Calculated properties

formula & symmetry & method & calculated band gap [eV] \\
\hline
HfVF6 & Fm-3m & GW (G₀W₀@HSE06) & 5.3 \\